Relaxed structures from a DFT study of interstitial H in amorphous In-Al-Zn oxide (In:Al:Zn = 3:1:2)

They can include metastable forms and reference structures, such as a clean host or a free molecule. Learned potentials proposed many of the starting structures, and made any amorphous part.

A periodic cell (Al11HIn33O88Zn22, charge -1), relaxed in r2SCAN:
155
Lattice="12.5722 0 0 0 12.5722 0 0 0 12.5722" pbc="T T T"
In 7.886 8.603 0.081
O 2.99 9.82 0.068
In 6.207 3.927 0.235
In 4.854 10.716 0.162
O 5.879 6.05 0.299
In 10.431 0.672 0.377
O 8.441 12.327 0.601
O 4.842 0.234 0.699
O 8.353 4.037 0.694
Al 4.287 6.59 0.707
O 11.066 5.866 0.932
Zn 0.753 2.864 1.046
O 1.222 11.884 1.049
Zn 9.002 5.986 1.095
O 6.404 9.687 1.07
O 2.552 2.037 1.205
O 11.577 2.146 1.334
O 3.238 5.263 1.253
Zn 11.927 7.572 1.289
O 1.292 7.708 1.294
In 6.838 0.906 1.41
Zn 9.365 10.879 1.727
O 11.21 9.29 1.769
In 2.978 0.029 1.857
O 5.717 2.766 1.995
Zn 3.749 3.366 1.969
Zn 2.839 9.181 2.049
Zn 1.678 6.05 2.143
O 4.205 7.676 2.111
O 8.328 7.837 2.057
O 10.957 12.072 2.104
In 0.063 10.718 2.284
O 4.053 10.756 2.304
O 0.745 4.387 2.508
O 8.698 1.292 2.719
In 8.779 3.315 2.696
In 6.221 8.42 2.679
In 11.383 5.046 2.981
O 9.262 5.354 3.004
In 11.512 1.27 3.251
O 11.67 7.08 3.373
In 10.007 8.492 3.353
O 1.472 9.554 3.4
O 6.335 0.369 3.548
O 8.833 10.43 3.548
O 6.088 6.592 3.661
O 10.689 3.174 3.814
O 3.685 4.035 3.773
O 3.155 0.223 3.91
Zn 5.784 2.453 3.987
In 4.139 6.085 3.954
In 4.945 11.441 4.049
O 0.863 2.055 4.091
O 2.076 6.418 4.111
O 0.274 12.035 4.062
O 7.362 3.713 4.199
In 0.649 7.994 4.424
O 6.016 9.623 4.359
In 8.303 0.088 4.5
In 1.689 4.009 4.529
In 7.783 5.835 4.472
Al 1.597 0.546 4.631
O 11.319 9.612 4.839
O 8.914 7.582 4.949
O 10.453 0.183 4.953
Al 11.57 11.358 5.088
In 7.931 9.45 5.294
O 12.471 4.898 5.472
Zn 11.457 3.283 5.615
O 5.053 2.352 5.756
Zn 8.132 3.351 5.961
O 4.584 5.537 5.957
O 7.942 11.329 6.126
O 7.689 1.455 6.161
O 4.919 11.533 6.153
O 1.69 0.341 6.34
O 12.364 7.682 6.331
H 12.262 1.953 6.355
O 2.61 3.594 6.433
Al 4.38 3.833 6.457
O 7.704 5.262 6.541
Zn 10.867 1.152 6.661
O 6.896 8.096 6.696
O 9.902 3.058 6.758
Al 12.134 5.993 6.828
Al 11.378 9.219 6.759
O 11.959 11.049 6.756
Zn 3.12 11.721 6.907
In 5.78 0.786 7.02
Zn 5.651 9.867 6.968
O 9.624 9.163 7.149
Zn 2.24 1.909 7.247
O 4.139 8.625 7.206
In 5.319 6.908 7.265
In 8.754 7.155 7.268
O 10.473 5.912 7.443
O 2.121 10.405 7.883
O 3.872 0.558 8.029
O 5.326 3.889 8.002
O 9.995 0.358 8.12
Zn 8.466 1.605 8.068
In 8.626 11.107 8.1
Al 0.455 10.861 8.164
Zn 7.173 4.602 8.446
O 0.323 5.603 8.399
O 12.21 9.291 8.412
O 6.788 10.197 8.492
In 10.39 4.105 8.586
Al 3.206 9.215 8.583
O 7.037 0.47 8.713
O 11.888 2.717 9.083
O 8.488 3.266 9.074
O 8.003 6.356 9.101
O 2.293 2.352 9.153
O 4.961 6.547 9.3
O 0.374 12.124 9.349
In 0.071 7.518 9.447
O 2.314 7.88 9.38
Al 3.265 0.953 9.616
In 0.975 3.889 9.61
In 11.246 0.732 9.804
O 4.261 9.907 9.754
In 4.637 3.705 9.937
O 2.849 4.933 10.033
Al 3.364 6.616 10.021
Al 5.963 9.979 9.995
O 9.413 11.067 9.992
O 4.731 1.645 10.305
O 10.757 7.959 10.284
Zn 9.542 6.553 10.406
Zn 6.431 0.751 10.54
O 6.577 4.42 10.662
O 10.318 4.754 10.658
In 6.568 6.555 10.774
O 6.582 8.629 10.956
In 10.88 9.925 10.974
O 2.721 0.202 11.101
O 6.278 11.35 11.145
O 9.933 1.642 11.176
In 8.677 3.276 11.227
O 0.632 6.593 11.229
O 0.404 9.66 11.217
Zn 8.249 11.393 11.493
In 1.088 11.617 11.499
O 11.551 12.039 11.607
O 3.553 7.018 11.732
O 0.781 3.846 11.821
Zn 11.882 5.234 11.855
In 1.802 8.271 11.906
O 7.028 1.962 12.019
O 8.405 6.716 11.961
O 4.213 3.542 12.065
Zn 2.535 4.63 12.078
Zn 3.852 1.58 12.178
O 9.373 9.98 12.473

A periodic cell (Al11HIn33O88Zn22, charge -1), relaxed in HSE06:
155
Lattice="12.5722 0 0 0 12.5722 0 0 0 12.5722" pbc="T T T"
In 7.894 8.6 0.083
O 3.048 9.768 0.072
In 6.212 3.931 0.231
In 4.87 10.714 0.186
O 5.881 6.048 0.292
In 10.44 0.678 0.373
O 8.451 12.349 0.596
O 4.838 0.231 0.698
O 8.355 4.025 0.688
Al 4.289 6.579 0.704
O 11.068 5.873 0.93
Zn 0.754 2.878 1.042
O 1.246 11.835 1.048
Zn 9.002 5.979 1.082
O 6.397 9.65 1.061
O 2.553 2.03 1.213
O 3.235 5.26 1.246
O 11.591 2.123 1.335
Zn 11.934 7.578 1.304
O 1.292 7.692 1.28
In 6.838 0.914 1.407
Zn 9.365 10.898 1.731
O 11.21 9.291 1.791
In 2.976 0.022 1.857
O 5.724 2.768 1.992
Zn 3.757 3.376 1.963
O 4.211 7.651 2.116
O 8.323 7.823 2.051
Zn 2.851 9.176 2.052
O 10.965 12.081 2.097
Zn 1.7 6.049 2.157
In 0.059 10.717 2.291
O 4.055 10.766 2.309
O 0.735 4.396 2.518
O 8.662 1.297 2.74
In 8.785 3.31 2.689
In 6.214 8.389 2.66
In 11.377 5.049 2.96
O 9.26 5.342 2.999
In 11.514 1.264 3.251
O 11.657 7.072 3.381
In 10.001 8.492 3.358
O 1.454 9.535 3.385
O 8.827 10.392 3.531
O 6.334 0.349 3.551
O 6.084 6.598 3.697
O 10.696 3.174 3.788
O 3.662 4.06 3.765
O 3.137 0.204 3.903
Zn 5.816 2.442 3.988
In 4.138 6.086 3.975
O 0.859 2.042 4.078
O 2.087 6.439 4.112
In 4.938 11.441 4.054
O 0.259 12.02 4.065
O 7.384 3.708 4.193
O 5.992 9.618 4.313
In 0.646 7.98 4.412
In 8.29 0.085 4.526
In 1.683 3.994 4.524
In 7.787 5.823 4.461
Al 1.583 0.534 4.623
O 10.445 0.169 4.942
O 8.888 7.588 4.944
O 11.318 9.6 4.853
Al 11.558 11.345 5.096
In 7.869 9.429 5.241
O 12.493 4.878 5.491
Zn 11.447 3.284 5.602
O 5.069 2.397 5.755
Zn 8.137 3.327 5.959
O 4.574 5.569 5.983
O 8.025 11.266 6.122
O 7.676 1.428 6.161
O 4.936 11.566 6.159
O 1.682 0.338 6.326
H 12.245 1.922 6.327
O 12.381 7.658 6.313
O 2.616 3.594 6.414
Al 4.377 3.861 6.468
O 7.726 5.257 6.522
Zn 10.825 1.142 6.66
O 6.907 8.124 6.723
O 9.903 3.041 6.751
Al 12.146 5.979 6.834
Al 11.413 9.189 6.753
O 11.95 11.032 6.764
Zn 3.118 11.739 6.908
In 5.735 0.845 7.037
Zn 5.669 9.932 7.046
Zn 2.215 1.919 7.233
In 8.759 7.133 7.244
O 4.153 8.675 7.205
O 9.682 9.103 7.201
In 5.306 6.962 7.261
O 10.485 5.89 7.441
O 2.133 10.428 7.906
O 3.828 0.596 8.029
O 5.316 3.902 8.013
O 9.973 0.33 8.132
Zn 8.431 1.552 8.099
In 8.757 10.96 8.066
Al 0.458 10.853 8.164
Zn 7.175 4.604 8.443
O 0.337 5.615 8.406
O 12.261 9.262 8.392
O 6.854 10.252 8.523
In 10.371 4.091 8.579
Al 3.223 9.238 8.593
O 6.911 0.593 8.733
O 2.212 2.345 9.139
O 11.865 2.726 9.092
O 8.487 3.258 9.069
O 8.008 6.363 9.084
O 4.971 6.571 9.29
O 0.334 12.108 9.348
In 0.089 7.516 9.447
O 2.341 7.9 9.389
Al 3.208 0.98 9.614
In 0.957 3.898 9.613
O 4.312 9.935 9.722
In 11.232 0.737 9.797
In 4.653 3.721 9.95
O 2.864 4.931 10.008
Al 3.373 6.617 10.012
Al 6.004 10.002 10.007
O 9.442 11.03 9.991
O 4.658 1.674 10.319
O 10.79 7.96 10.303
Zn 9.545 6.568 10.391
Zn 6.358 0.766 10.563
O 10.309 4.76 10.645
O 6.578 4.437 10.661
In 6.578 6.567 10.762
O 6.611 8.635 10.947
In 10.889 9.914 11.006
O 2.671 0.217 11.091
O 9.931 1.643 11.177
In 8.676 3.271 11.218
O 0.652 6.604 11.217
O 6.292 11.358 11.171
O 0.409 9.674 11.254
Zn 8.269 11.397 11.487
In 1.057 11.636 11.499
O 11.543 12.054 11.606
O 3.546 6.99 11.729
O 0.786 3.867 11.814
Zn 11.879 5.252 11.845
O 8.405 6.727 11.949
In 1.813 8.272 11.911
O 7.014 1.977 12.022
O 4.223 3.561 12.073
Zn 2.544 4.662 12.053
Zn 3.821 1.59 12.185
O 9.372 9.979 12.481

A periodic cell (Al11HIn33O88Zn22, charge -1), relaxed in r2SCAN:
155
Lattice="12.5722 0 0 0 12.5722 0 0 0 12.5722" pbc="T T T"
O 2.956 9.864 0.026
In 7.92 8.594 0.081
In 4.842 10.725 0.157
In 10.388 0.689 0.259
In 6.227 3.974 0.284
O 5.895 6.106 0.304
O 8.439 12.327 0.529
O 4.822 0.265 0.645
O 8.38 4.071 0.737
Al 4.293 6.626 0.702
Zn 0.71 2.89 1.029
O 11.109 5.877 0.975
O 6.398 9.661 1.024
Zn 9.07 6.008 1.134
O 1.216 11.914 1.051
O 2.521 2.07 1.193
O 11.509 2.167 1.243
O 3.243 5.309 1.262
Zn 11.927 7.593 1.33
O 1.294 7.727 1.284
In 6.832 0.935 1.363
Zn 9.411 10.874 1.67
In 2.982 0.064 1.833
O 11.208 9.319 1.796
Zn 3.757 3.387 1.929
O 5.718 2.782 2.003
Zn 2.833 9.2 2.028
O 10.963 12.099 2.019
Zn 1.673 6.065 2.14
O 4.207 7.713 2.099
O 8.357 7.843 2.066
In 0.066 10.745 2.297
O 4.047 10.777 2.268
O 0.75 4.391 2.502
O 8.693 1.294 2.63
In 6.22 8.408 2.645
In 8.839 3.311 2.731
In 11.428 5.066 3.133
O 9.315 5.355 3.05
In 11.491 1.262 3.184
O 11.696 7.127 3.394
In 10.025 8.525 3.383
O 1.485 9.579 3.399
O 6.319 0.342 3.46
O 8.771 10.465 3.476
O 3.713 4.017 3.744
O 6.103 6.592 3.657
O 10.729 3.131 3.847
O 3.138 0.233 3.885
Zn 5.801 2.474 3.981
In 4.162 6.062 3.968
In 4.917 11.452 4.031
O 0.82 2.045 4.104
O 2.104 6.426 4.099
O 0.242 12.047 4.064
O 7.392 3.715 4.2
O 5.986 9.614 4.32
In 8.276 12.531 4.316
In 0.7 8.011 4.429
In 1.715 3.998 4.494
In 7.796 5.824 4.474
Al 1.588 0.539 4.632
O 10.419 0.213 4.926
O 11.271 9.666 4.86
O 8.912 7.597 4.95
Al 11.548 11.417 5.138
In 7.869 9.421 5.255
O 12.431 4.923 5.359
Zn 11.613 3.129 5.653
O 5.191 2.362 5.797
O 7.829 1.367 6.016
Zn 8.103 3.32 6
O 4.605 5.492 5.961
O 8.06 11.279 6.088
O 5 11.568 6.116
O 1.729 0.345 6.336
O 12.378 7.683 6.311
O 2.619 3.564 6.367
Zn 9.779 1.161 6.548
Al 4.381 3.781 6.487
O 7.714 5.252 6.543
H 12.557 2.313 6.708
O 9.968 3.108 6.69
O 6.919 8.092 6.716
Al 12.135 5.976 6.764
Al 11.413 9.226 6.762
O 11.973 11.046 6.776
Zn 3.199 11.835 6.931
Zn 5.622 9.879 6.957
In 5.925 0.791 7.062
Zn 1.629 2.079 7.169
O 4.171 8.578 7.162
O 9.682 9.116 7.214
In 5.352 6.867 7.259
In 8.777 7.145 7.269
O 10.495 5.909 7.432
O 2.195 10.393 7.785
O 5.342 3.914 8.028
O 4.088 0.423 8.145
Al 0.544 10.85 8.113
In 8.706 10.962 8.058
O 9.991 0.293 8.218
O 0.351 5.574 8.328
Zn 7.203 4.585 8.429
O 12.287 9.289 8.403
Al 3.229 9.19 8.524
O 6.774 10.263 8.452
In 10.417 4.093 8.556
O 7.022 0.53 8.837
O 2.205 2.321 9.017
O 8.53 3.308 9.1
O 8.031 6.342 9.099
Zn 8.65 1.372 9.173
O 11.906 2.764 9.183
O 4.991 6.534 9.311
O 2.326 7.862 9.325
O 0.519 12.1 9.312
In 0.103 7.479 9.381
Al 3.245 1 9.536
In 1.019 3.925 9.622
In 11.455 0.764 9.702
O 4.28 9.815 9.734
In 4.707 3.784 9.981
O 2.881 4.941 10.035
Al 3.385 6.635 10.014
Al 5.974 9.982 9.963
O 9.351 10.932 9.987
O 10.806 7.937 10.242
O 4.651 1.749 10.32
Zn 9.57 6.56 10.398
Zn 6.267 0.749 10.63
O 6.637 4.454 10.714
O 10.363 4.769 10.668
In 6.607 6.585 10.769
O 9.768 1.582 10.948
O 6.678 8.655 10.903
In 10.896 9.908 10.928
O 2.694 0.278 11.06
O 6.236 11.347 11.138
O 0.673 6.583 11.181
In 8.709 3.409 11.279
O 0.384 9.686 11.268
Zn 8.213 11.337 11.467
In 1.135 11.617 11.505
O 11.584 12.129 11.506
O 3.556 7.048 11.723
O 0.805 3.875 11.823
Zn 11.907 5.274 11.882
In 1.788 8.279 11.89
O 7.02 2.014 12.025
O 8.45 6.706 11.973
O 4.235 3.606 12.112
Zn 2.546 4.673 12.091
Zn 3.774 1.635 12.156
O 9.415 9.966 12.459

A periodic cell (Al11HIn33O88Zn22, charge -1), relaxed in HSE06:
155
Lattice="12.5722 0 0 0 12.5722 0 0 0 12.5722" pbc="T T T"
O 3.023 9.795 0.047
In 7.924 8.59 0.088
In 4.86 10.715 0.182
In 10.388 0.708 0.258
In 6.223 3.967 0.276
O 5.892 6.094 0.297
O 8.454 12.343 0.525
O 4.817 0.252 0.642
O 8.377 4.06 0.726
Al 4.293 6.613 0.701
Zn 0.714 2.905 1.022
O 11.11 5.886 0.974
O 6.394 9.626 1.027
O 1.247 11.862 1.043
Zn 9.072 6.002 1.123
O 2.523 2.057 1.201
O 11.519 2.157 1.245
O 3.241 5.3 1.256
Zn 11.93 7.603 1.348
O 1.288 7.71 1.273
In 6.833 0.94 1.358
Zn 9.427 10.888 1.671
In 2.985 0.052 1.832
O 11.204 9.328 1.823
Zn 3.76 3.39 1.93
O 5.719 2.782 2
Zn 2.849 9.19 2.035
O 10.98 12.114 2.011
O 4.215 7.684 2.11
O 8.355 7.841 2.068
Zn 1.697 6.064 2.154
In 0.068 10.746 2.3
O 4.056 10.781 2.281
O 0.741 4.399 2.514
O 8.664 1.3 2.639
In 6.217 8.385 2.643
In 8.845 3.307 2.718
O 9.313 5.344 3.045
In 11.423 5.071 3.117
In 11.498 1.262 3.183
O 11.681 7.124 3.402
In 10.018 8.53 3.393
O 1.467 9.557 3.385
O 6.322 0.327 3.457
O 8.768 10.466 3.472
O 3.686 4.044 3.74
O 6.1 6.595 3.69
O 10.733 3.133 3.825
O 3.127 0.213 3.877
Zn 5.842 2.45 3.984
In 4.16 6.062 3.988
In 4.921 11.451 4.036
O 0.823 2.029 4.084
O 2.115 6.45 4.102
O 0.235 12.029 4.066
O 7.414 3.711 4.189
O 5.986 9.615 4.292
In 8.275 12.511 4.317
In 0.696 7.997 4.42
In 1.706 3.984 4.491
In 7.8 5.815 4.464
Al 1.581 0.526 4.622
O 10.422 0.206 4.918
O 8.889 7.604 4.942
O 11.262 9.655 4.871
Al 11.541 11.404 5.141
In 7.836 9.409 5.237
O 12.441 4.918 5.363
Zn 11.588 3.145 5.648
O 5.208 2.397 5.801
O 7.812 1.337 5.998
Zn 8.117 3.299 5.983
O 4.6 5.523 5.984
O 8.126 11.231 6.091
O 5.014 11.59 6.119
O 1.724 0.342 6.32
O 12.389 7.668 6.297
O 2.628 3.568 6.351
Zn 9.758 1.125 6.546
Al 4.383 3.806 6.491
O 7.743 5.246 6.523
H 12.551 2.31 6.692
O 9.961 3.073 6.698
O 6.924 8.104 6.736
Al 12.143 5.968 6.767
Al 11.43 9.203 6.758
O 11.965 11.028 6.779
Zn 3.193 11.843 6.931
Zn 5.633 9.927 7.017
In 5.896 0.828 7.072
Zn 1.637 2.081 7.147
O 4.174 8.624 7.165
O 9.72 9.062 7.249
In 5.332 6.917 7.262
In 8.779 7.123 7.252
O 10.503 5.884 7.429
O 2.198 10.414 7.812
O 5.334 3.929 8.036
O 4.056 0.458 8.134
Al 0.537 10.842 8.114
In 8.768 10.887 8.054
O 9.959 0.281 8.231
O 0.362 5.582 8.332
Zn 7.2 4.596 8.422
O 12.319 9.263 8.388
Al 3.237 9.211 8.538
O 6.816 10.296 8.483
In 10.406 4.082 8.554
O 6.953 0.626 8.849
O 2.164 2.321 9.007
O 8.528 3.319 9.101
O 8.029 6.354 9.088
Zn 8.621 1.373 9.165
O 11.891 2.771 9.19
O 4.995 6.56 9.306
O 2.344 7.878 9.335
O 0.467 12.09 9.307
In 0.119 7.474 9.377
Al 3.213 1.015 9.53
In 1.012 3.925 9.62
In 11.426 0.772 9.692
O 4.314 9.839 9.716
In 4.712 3.783 9.984
O 2.891 4.939 10.008
Al 3.388 6.635 10.009
Al 6 9.991 9.98
O 9.383 10.908 9.989
O 4.606 1.76 10.327
O 10.837 7.929 10.259
Zn 9.566 6.572 10.387
Zn 6.221 0.753 10.646
O 6.631 4.463 10.712
O 10.353 4.776 10.661
In 6.609 6.589 10.765
O 6.691 8.653 10.908
In 10.901 9.885 10.948
O 2.652 0.288 11.045
O 9.749 1.593 10.952
O 0.688 6.601 11.172
O 6.253 11.346 11.161
In 8.705 3.416 11.27
O 0.385 9.711 11.304
Zn 8.236 11.337 11.466
In 1.089 11.656 11.495
O 11.575 12.171 11.505
O 3.543 7.016 11.725
O 0.811 3.895 11.812
Zn 11.907 5.295 11.873
In 1.793 8.284 11.898
O 7.003 2.019 12.032
O 8.444 6.717 11.965
O 4.237 3.612 12.107
Zn 2.557 4.704 12.066
Zn 3.749 1.636 12.159
O 9.416 9.956 12.463
